First-principles data

Calculations on S on O's site in monoclinic ZrO2 (P21/c) (on the O site with 3 Zr neighbours at a mean 2.09 Å, net spin 0 μB at charge +6 and 1 μB at charge +5, in a metastable form at charge +6) with DD-r²SCAN (remark: it has rearranged away from the named sites; one charge is never the lowest (negative U); an unsure charge correction; the host also self-traps holes; such values missed their lab check) yield a vertical photoionization energy (hole release from charge +6) of 4.82 eV.
With HSE06, we obtain for an O-site vacancy in HfSiO4 (I4_1/amd, no. 141) (M_tot = 0 μ_B at q = -2, M_tot = 1 μ_B at q = -3) (remark: the spin is unsure; such energies were too low in their lab check) a vertical photoionization energy (electron release from charge -3) of 1.47 eV and a vertical emission energy if radiative (hole capture at charge -3) of 5.77 eV.
With DD-r²SCAN, we obtain for a substitutional Y impurity at the Hf site in ordered Hf0.5Zr0.5O2 (Pc, no. 7) (net magnetization 2 μB (q = +1), 1 μB (q = 0), metastable geometry for q = 0) (remark: the same atoms are lower as another defect; the host also self-traps holes; such values missed their lab check) a vertical photoionization energy (hole release from charge +1) of 2.22 eV.
With r2SCAN, we obtain for a Pt interstitial defect in quartz (SiO2) (P3_221, no. 154) (net magnetization 1 μB (q = -1), 0 μB (q = -2), metastable geometry for q = -2) (remark: one charge is never the lowest (negative U); such energies were too low in their lab check) a vertical photoionization energy (electron release from charge -2) of 2.59 eV and a vertical emission energy if radiative (hole capture at charge -2) of 4.02 eV.
With r2SCAN, we obtain for a substitutional Mn impurity at the La site in hexagonal La2O3 (P-3m1, no. 164) (M_tot = 4 μ_B at q = 0, M_tot = 5 μ_B at q = -1) (remark: such energies were too low in their lab check) a vertical photoionization energy (electron release from charge -1) of 3.89 eV.
Calculations on a C self-interstitial in 4H-SiC (net magnetization 2 μB (q = 0), 1 μB (q = -1), metastable geometry for q = 0) with r2SCAN (remark: such energies were too low in their lab check) yield a vertical photoionization energy (electron release from charge -1) of 1.50 eV and a vertical emission energy if radiative (hole capture at charge -1) of 1.10 eV.
With HSE06, we obtain for a substitutional Ir impurity at the Hf site in baddeleyite-type HfO2 (net magnetization 0 μB (q = -5), 1 μB (q = -6), metastable geometry for q = -5) (remark: the same atoms are lower as another defect; an unsure charge correction; such energies were too low in their lab check) a vertical photoionization energy (electron release from charge -6) of 1.49 eV.
With HISS, we obtain for an Au interstitial defect in α-Al2O3 (R-3c, no. 167) (net magnetization 0 μB (q = +1), 1 μB (q = 0), metastable geometry for q = 0) (remark: one charge is never the lowest (negative U); it has rearranged away from the named sites; such values missed their lab check) a vertical photoionization energy (electron release from charge 0) of 3.63 eV and a vertical emission energy if radiative (hole capture at charge 0) of 5.81 eV.